Mo [Im-3m, cubic], iodine in an interstitial position, HI/H2 atmosphere at 1 bar per gas, in the absence of compound formation by DFT-r2SCAN (remark: not checked against measurements; the small cell strains the interstitial, raising its energy) -> log10 of the solubility in I atoms per host atom (100 °C) -155.1, log10 of the solubility in I atoms per host atom (400 °C) -88.1, log10 of the solubility in I atoms per host atom (800 °C) -57.0
TiSi2 [Fddd], interstitial I, I takes a site of Si and pushes that atom out, under 1 bar each of HI and H2, if no compound forms by DFT-r2SCAN (remark: not checked against measurements; the small cell strains the interstitial, raising its energy) -> log10 of the solubility in I atoms per host atom (100 °C) -72.6, log10 of the solubility in I atoms per host atom (400 °C) -42.8, log10 of the solubility in I atoms per host atom (800 °C) -28.9